| formula | system | functional | remark | shortest bond length N-Si [Å] | longest bond length N-Si [Å] | bond length N-Al (to the adsorbate) [Å] |
|---|---|---|---|---|---|---|
| clean β-Si₃N₄(0001) slab | surface N atom (bonded to 2 Si, and to Al of the adsorbate; 0.4 Å below the adsorbate-free surface's top heavy atom; one of 3 alike) beside reacted AlMe2(OiPr) (split into Al (on N), 2 × CH3 (on Si) and C3H7O (on Si)), surface concentration Γ = 0.67 nm⁻² | r2SCAN+rVV10 | the surface is metastable, as it has a lower form; other products may be lower | 1.71 | 1.72 | 1.88 |